DFT results

[r²SCAN+rVV10] Mo3S7Cl4 [P2_1/c]: magnetization M = 0.00 Bohr magnetons per atom
[r²SCAN+U+rVV10] Ca2Fe7O11 [C2/m]: magnetization M = 0.00 Bohr magnetons per atom
[r2SCAN] Fe3GaSi2 [P2_12_12_1]: magnetization M = 0.74 Bohr magnetons per atom
[r2SCAN] Mg5Pt3 [C2/m]: magnetization M = 0.00 Bohr magnetons per atom
[r²SCAN+rVV10] Ni8Zn [P-1]: magnetization M = 0.55 Bohr magnetons per atom
[r2SCAN] Pt2NiGe [I4/mmm]: magnetization M = 0.00 Bohr magnetons per atom
[r2SCAN] CrBe8Sn4Si3P16 [I-4] (remark: the magnetic order is undecided): magnetization M = 0.06 Bohr magnetons per atom
[HSE06+D3] Mg2TeCl2 [R-3m]: magnetization M = 0.00 Bohr magnetons per atom
[B3LYP] VSi28C3 [I-43m]: magnetization M = 0.08 Bohr magnetons per atom
[r2SCAN] HoIrSn [P-62m] (remark: 4f moments left out): magnetization M = 0.00 Bohr magnetons per atom
[r2SCAN] AgCdInS3 [I-42d]: magnetization M = 0.00 Bohr magnetons per atom
[r2SCAN] ZrIr2 [Fd-3m]: magnetization M = 0.00 Bohr magnetons per atom
[r²SCAN+rVV10] ordered In0.125Ga0.875Sb [F-43m]: magnetization M = 0.00 Bohr magnetons per atom
[r²SCAN+U] NbV2O6 [P1]: magnetization M = 0.00 Bohr magnetons per atom
[r²SCAN+U+rVV10] pyrophanite (manganese titanate): magnetization M = 0.00 Bohr magnetons per atom
[r²SCANh] Y7NiNb8O32 [P1] (remark: the magnetic order is undecided): magnetization M = 0.06 Bohr magnetons per atom
[r2SCAN] Pr2CoGa4Si2 [I4/mmm] (remark: 4f moments left out): magnetization M = 0.00 Bohr magnetons per atom
[r²SCAN+rVV10] Ca2AlO4 [I4/mmm]: magnetization M = 0.14 Bohr magnetons per atom
[r²SCAN+rVV10] LiTlMgSe3 [Cm]: magnetization M = 0.00 Bohr magnetons per atom
[r2SCAN] Al72PO72N23 [P3m1]: magnetization M = 0.00 Bohr magnetons per atom
[r2SCAN] Zr19C18O [R-3]: magnetization M = 0.00 Bohr magnetons per atom
[r²SCAN+rVV10] Na5TlF8 [I-4]: magnetization M = 0.00 Bohr magnetons per atom
[rev-vdW-DF2] La3Zn11 [Immm]: magnetization M = 0.00 Bohr magnetons per atom
[r2SCAN] Ac2Pt4Ge [P2_1/m]: magnetization M = 0.00 Bohr magnetons per atom
[r²SCANh] ordered MgGeAs1.5P0.5 [C2]: magnetization M = 0.00 Bohr magnetons per atom
[r2SCAN] Ge5F12 [P21/c]: magnetization M = 0.00 Bohr magnetons per atom
[r²SCAN+rVV10] Ba3ZnO4 [Pnma]: magnetization M = 0.00 Bohr magnetons per atom
[r2SCAN] Na3Mg2SbS6 [C2/m]: magnetization M = 0.00 Bohr magnetons per atom
[r2SCAN] B2 RhGa [Pm-3m]: magnetization M = 0.00 Bohr magnetons per atom
[HSE06] PbZn15Ta8N24 [P1]: magnetization M = 0.00 Bohr magnetons per atom
[r2SCAN] MgPdTe [F-43m]: magnetization M = 0.00 Bohr magnetons per atom
[r2SCAN] ordered Hf0.5Ti2.5C2 [C2/m]: magnetization M = 0.00 Bohr magnetons per atom